First-principles data

According to HSEsol, an atomically thin sheet of monoclinic manganese platinum selenide (MnPt2Se6) (space group C2/m) (1 ML) has a magnetic moment of 0.33 μB per atom.
According to PBEsol, orthorhombic CCr4Cu2N (space group Pmm2) has a volume of 10.1 Å³ per atom.